1. c-Si, sulfur on a lattice site, charge +1, spin 1/2, about C3v symmetry, nucleus: Si with 4 Si at 2.36 to 2.37 Å, 8.06 Å from the atom with the most spin, mean of 3 alike: HSE06 (remark: the isotropic part lacks core polarization) principal ²⁹Si hyperfine value (smallest in size) -11.0 MHz, principal ²⁹Si hyperfine value (middle in size) -11.1 MHz, principal ²⁹Si hyperfine value (largest in size) -12.1 MHz